We ran r²SCAN on CaHfN2 (P63/mmc) and found that its atomic volume is 13.0 Å³/atom.